Simulation summary

Calculations on the ligand transfer O* + PF5 → O-PF4* + F*, which hands F to a top Si atom (originally bonded to 4 O) on amorphous SiO$_2$ with a free OH coverage of 1.4 per nm² (1.45 nm² surface cell) with r2SCAN+rVV10 (remark: one patch of a glass that a learned potential made; other bonds change too; the site is in a strained three-membered ring; the surface is metastable, as it has a lower form) yield an equilibrium length of the newly formed F-Si bond in the optimized product structure of 1.58 Å and an equilibrium length of the newly formed P-O bond in the optimized product structure of 1.55 Å.